Computed values

We ran G₀W₀@r2SCAN (with r2SCAN's spin-orbit coupling added) on SrGe(BO$_3$)$_2$ (R$\bar{3}$) and found that its computed direct QP gap (G₀W₀+SOC) is 8.02 eV and its computed energy difference between the lowest direct and fundamental quasiparticle gaps (G₀W₀ including spin–orbit coupling) is 0.32 eV.